We ran RPBE//rev-vdW-DF2 on RhH(PF3)2 on Si-terminated MnP-type RhSi(011), axes b < a < c (remark: the same calculation in rev-vdW-DF2 missed its lab check) and found that its formation energy relative to Rh(s), HF(g), PH3(g) and H2(g) is -4.26 eV.
We ran rev-vdW-DF2 on CHCCH* on Rh(211) (remark: this method missed its lab check) and found that its formation energy referenced to gas-phase CH4 and H2 is 2.69 eV.
We ran optB88-vdW//rev-vdW-DF2 on cyclo-[CCHCHCHCH] on Si-terminated TaSi2(10-12) (remark: the same calculation in rev-vdW-DF2 missed its lab check) and found that its formation energy referenced to gas-phase CH4 and H2 is 5.26 eV.
We ran optB88-vdW//rev-vdW-DF2 on CH3C(C)CHCCH2* on Ru(0001) (remark: the same calculation in rev-vdW-DF2 missed its lab check) and found that its formation energy referenced to gas-phase CH4 and H2 is 4.53 eV.